Simulation summary

r²SCAN gives ScFeRu2C in P4/mmm an electric field gradient V<sub>zz</sub> at Sc of -1.53 ×10²¹ V/m², an asymmetry parameter of the electric field gradient at Sc of 0.00, an absolute value of the nuclear quadrupole coupling constant of scandium of 8.11 MHz, a highest zero-field quadrupole resonance frequency of the Sc nuclei of 1.74 MHz, an electric field gradient V<sub>zz</sub> at Fe of -13.5 ×10²¹ V/m² and an asymmetry parameter of the electric field gradient at Fe of 0.00. r2SCAN+rVV10 predicts that Y<sub>5</sub>Ge<sub>2</sub>Sb<sub>2</sub> in Cmce, orthorhombic has a C<sub>44</sub> of 36.1 GPa, a C<sub>55</sub> of 47.0 GPa and a C<sub>66</sub> of 18.5 GPa. r²SCAN predicts that La<sub>8</sub>Ge<sub>5</sub>Te in I-4, tetragonal has a bulk modulus K of 50 GPa. r2SCAN+U shifted to the HSE06 gap gives LaV(PO4)2 in C2 a refractive index for 589 nm light polarised parallel to the b-axis of 1.74, a principal index of refraction at λ = 589 nm with vibration direction 33° from c of 1.76 and an index of refraction at 589 nm along a principal axis tilted 37° from a of 1.82. r2SCAN+rVV10 gives AsOF in Pna2<sub>1</sub>, orthorhombic an energy above hull (E<sub>hull</sub>) of 18 meV/atom, an atomization energy per atom of 4.00 eV atom⁻¹ and a crystal density of 3.75 g/cc. r²SCAN gives La<sub>2</sub>Rh<sub>6</sub>As<sub>3</sub> in P-62m, hexagonal a ρλ product along the least favorable axis of 79.2 ×10⁻¹⁶ Ω m² and a degree of transport spin polarisation of 59 %. r2SCAN+rVV10 gives UTe2Br2 in P-1 an average electron effective mass of 9.90 m₀. r²SCAN gives Y<sub>6</sub>Mg<sub>5</sub>Sn in Cmmm, orthorhombic a d<sub>NN</sub>(Y–Mg) of 3.21 Å and a d<sub>NN</sub>(Y–Sn) of 3.27 Å. r²SCAN gives Ba2V2OSe2F2 in I4/mmm an in-plane (ab) electron effective mass of 0.40 m₀ and an electron effective mass along c of 1.1 m₀. r2SCAN+rVV10 gives Rb<sub>2</sub>MnSiSe<sub>4</sub> in Fddd, orthorhombic a volume of 31.1 Å³/atom. r²SCAN gives CrFeIr6 in P-6m2 a chromium site moment of 1.97 Bohr magnetons. r²SCAN gives LaPd<sub>2</sub>Al<sub>5</sub> in Immm, orthorhombic an average net Bader charge per La atom of 1.50 e, an average net Bader charge per Pd atom of -3.49 e and an average net Bader charge per Al atom of 1.10 e.